First-principles data

rev-vdW-DF2 run on SnBiSbTe4 (R3m), sheet, 1 layer finished: cleavage energy Ecl = 0.35 J/m²
r2SCAN+D3(BJ) run on monoclinic ordered MoSe₁.₂₅S₀.₇₅ (No. 8), neutral selenium vacancy (site 5 of 5), 24-atom simulation cell finished: mean outward relaxation of the nearest neighbours around the defect = -0.045 Å, max. displacement of host atoms = 0.065 Å
MACE-MPA-0 (machine-learned potential) run on YSc3AlGaN6 (C2) finished: G_VRH = 54.50 GPa, VRH Young's modulus = 141.1 GPa, largest normal-mode wavenumber at the simulation cell's Brillouin-zone center = 623.5 cm-1, YSc₄GaN₆–YAl₄GaN₆ mixing energy (C2 endmembers as reference) = 33.72 meV per atom
PBEsol run on orthorhombic MnFe₂Co₂(010) slab (No. 44), 5.2 Å slab (remark: doubtful) finished: magnetization M = 1.90 μB/atom
PBEsol run on tetragonal ordered AlP₀.₆Sb₀.₄(100) slab (No. 119), 4.1 Å slab finished: average nearest-neighbor distance = 2.370 Å, extent of the slab's atomic coordinates along the surface normal = 4.004 Å, smallest interatomic separation = 2.284 Å
r2SCAN run on orthorhombic ordered Ga₀.₅Al₀.₅P (No. 26) finished: average volume per atom = 20.4 Å3/atom
PBE run on tetragonal ordered Nb₀.₅Ta₀.₅C(110) slab (No. 123), 4.5 Å slab finished: average nearest-neighbor distance = 2.146 Å, extent of the slab's atomic coordinates along the surface normal = 2.282 Å, smallest interatomic separation = 2.132 Å
MACE-MPA-0 (machine-learned potential) run on PtPd3Ge2Si2 (Pm) finished: bulk modulus B = 131 GPa